Calculated properties

amorphous SiO2 with 4.1 F per nm², etch step (*O)SiF3 + HF(g) + NH3(g) → *OH + NH3(g) + SiF4(g) (HF breaking the last Si-O back bond, with NH3 as the proton's relay; once the site has reacted with 1 HF), at the Si that starts bonded to F at 1.56, F at 1.57, F at 1.57 and O at 1.61 Å, whose 1.61 Å bond breaks, 1.45 nm² cell; r²SCAN+rVV10 (remark: one edge is a state of the slab's back; one patch of a glass that a learned potential made; one site of one small amorphous model; the surface is metastable, as it has a lower form); energy of the highest occupied state of the initial slab, referenced to vacuum: -8.87 eV; energy of the lowest unoccupied state of the initial slab, referenced to vacuum: -2.41 eV; slab HOMO energy vs. vacuum after reaction, with any gas-phase product removed: -8.33 eV; slab LUMO energy vs. vacuum after reaction, with any gas-phase product removed: -1.90 eV
hydrogen-terminated silicon (110) with one Si-H bond per top-layer atom, etch step (*Si)(*SiH)2Si(OH) + H2O(g) → (*Si)(*SiH)Si(OH)2 + *SiH2 (H2O breaking the Si-Si chain bond), periodic slab with a lateral area of 1.25 nm²; r²SCAN+rVV10 (remark: its k-points omit Γ, so the gap may be too wide); energy of the highest occupied state of the initial slab, referenced to vacuum: -5.38 eV; energy of the lowest unoccupied state of the initial slab, referenced to vacuum: -3.31 eV